Computed values

compound, symmetry, theory, result
Nd-Pd-Ga compound NdPdGa, Pnma, r²SCAN, abs(C_Q) for Ga 21.3 MHz; highest-frequency Ga NQR line 10.9 MHz
RbCuPuTe3, Cmcm, r2SCAN+rVV10, Rb-site V_zz -0.89 ×10²¹ V/m²; (V_xx − V_yy)/V_zz at the Rb site 0.33; abs(C_Q) for Rb 2.89 MHz; highest-frequency Rb NQR line 1.47 MHz; Cu-site V_zz -0.098 ×10²¹ V/m²; (V_xx − V_yy)/V_zz at the Cu site 0.89
Bi2W3O10(TeO3)2, C2/c, r²SCAN, Bi 6s electron count per atom (filled states) 1.8; band center ε_6s − E_VBM of occupied Bi states -7.55 eV; Bi 6p electron count per atom (filled states) 1.2; band center ε_6p − E_VBM of occupied Bi states -3.73 eV; W 5d electron count per atom (filled states) 3.1; band center ε_5d − E_VBM of occupied W states -4.26 eV
Nb12Pt3In, Pmmm, r²SCAN, average volume of niobium atoms by Bader partitioning 15.9 Å^3; average volume of platinum atoms by Bader partitioning 23.4 Å^3; average volume of indium atoms by Bader partitioning 20.4 Å^3
BiSn₂Te₃ (bismuth tin telluride), Immm, r2SCAN+rVV10, unscreened free-carrier plasma energy ħω_p 5.16 eV; minimum Drude plasma frequency over polarization directions 3.75 eV; lowest plasmon energy 14.89 eV; plasmonic figure of merit −ε′/ε″ at 633 nm 0.78; solar absorptance of an opaque sample 27 %; T_lum (film thickness 10 nm) 13 %
Pb₃GeO₅, P2₁, r²SCAN, conduction-band effective mass along b 0.40 m_e; effective mass of electrons at an angle of 10° to [101] 0.99 m_e; effective mass of electrons at an angle of 8° to [10−1] 1.8 m_e
BaAl₄Sb₂O₁₂, I4/m, r²SCAN, stiffness matrix element C11 216 GPa; stiffness matrix element C12 150 GPa; stiffness matrix element C13 93.2 GPa; stiffness matrix element C33 387 GPa; stiffness matrix element C44 101 GPa; stiffness matrix element C66 81.2 GPa
Hf2V4Al3C3, C2/c, r²SCAN, ΔH_f -0.7 eV atom⁻¹